Calculated properties

Compound & Space group & Case & Method & Work function [eV] \\
\hline
UHg2 & P6/mmm & (11-20) surface, 10.1 Å film & DFT-r2SCAN & 4.06 \\